Simulation summary

Formula	Space group	Theory	Remark	Result
fcc Au(100)/cubic CsPbBr3(100) Schottky contact	-	r2SCAN+rVV10 with HSE06 band edges	this method failed a lab check: a barrier's change between two metals on one substrate	ΦBp 0.349 eV
film of rock-salt ThSe(100) on zinc-blende AlSb(110)	-	r2SCAN+rVV10	this method failed a lab check: work of separation	work of interfacial separation 1.02 J/m^2
hexagonal GaN(10-10)/perovskite YScO3(110)	-	r2SCAN+rVV10 with HSE06 band edges	-	VBO (GaN relative to YScO3) 1.63 eV; CBO (GaN relative to YScO3) -1.47 eV
film of orthorhombic Co2Si(101) on orthorhombic Sr2Sn(001)	-	r2SCAN+rVV10	-	shortest film–substrate distance 2.52 Å; dipole-induced potential shift at the interface 2.19 eV
Fm-3m ScS(100) on P63/mmc AuSn(0001)	-	r2SCAN+rVV10	-	shortest film–substrate distance 2.72 Å
rhombohedral Al2O3(0001)/α-Mg3Sb2(10-11)	-	r2SCAN+rVV10 with HSE06 band edges	-	VBO (Al2O3 relative to Mg3Sb2) -2.89 eV; CBO (Al2O3 relative to Mg3Sb2) 4.78 eV
cubic ZnS(100)/γ-Bi2MoO6(100)	-	r2SCAN+rVV10 with HSE06 band edges	-	VBO (ZnS relative to Bi2MoO6) 1.04 eV; CBO (ZnS relative to Bi2MoO6) 1.40 eV
H2InO4Tl	Pm	HSE	or more	HSE06 minimum direct CB1–CB2 splitting near the CBM 3 eV; minimum vertical separation between the two lowest conduction bands near the CBM (HSE06, up to 5 eV) 5.00 eV
P6/mmm BaAg5(0001) on Fm-3m NaBr(100)	-	r2SCAN+rVV10	-	shortest film–substrate distance 2.97 Å; dipole-induced potential shift at the interface 0.933 eV
cubic LiCl(100)/P-AuBr(001)	-	r2SCAN+rVV10 with HSE06 band edges	-	VBO (LiCl relative to AuBr) -2.02 eV; CBO (LiCl relative to AuBr) 3.37 eV
film of tetragonal MgF2(100) on cubic ZrO2(110), coincidence cell 3	-	r2SCAN+rVV10	-	work of interfacial separation 1.23 J/m^2; shortest film–substrate distance 1.93 Å; dipole-induced potential shift at the interface 1.78 eV
film of fcc Pt(100) on orthorhombic SrHfO3(010), coincidence cell 2	-	r2SCAN+rVV10	this method failed a lab check: work of separation	work of interfacial separation 1.70 J/m^2
tetragonal KAlF4(001)/tetragonal Zr3GeO8(001)	-	r2SCAN+rVV10 with HSE06 band edges	-	VBO (KAlF4 relative to Zr3GeO8) -0.148 eV; CBO (KAlF4 relative to Zr3GeO8) 3.83 eV
Fm-3m BaO(100) on R-3m Ba3V2O8(01-12)	-	r2SCAN+rVV10	-	work of interfacial separation 0.563 J/m^2; shortest film–substrate distance 2.51 Å; dipole-induced potential shift at the interface -0.301 eV
In0.625Al0.1875Ga0.1875As/In0.5625Al0.4375As0.5P0.5 on InP(001)	-	HSE06 + spin-orbit coupling	-	CBO (In0.5625Al0.4375As0.5P0.5 relative to In0.625Al0.1875Ga0.1875As) 0.521 eV; VBO (In0.625Al0.1875Ga0.1875As relative to In0.5625Al0.4375As0.5P0.5) 0.298 eV; calculated band gap Eg of In0.625Al0.1875Ga0.1875As 0.856 eV; calculated band gap Eg of In0.5625Al0.4375As0.5P0.5 1.67 eV
film of chalcopyrite MgGeP2(110) on cubic SrTiO3(110)	-	r2SCAN+rVV10	-	work of interfacial separation 1.27 J/m^2; shortest film–substrate distance 1.90 Å; dipole-induced potential shift at the interface 1.53 eV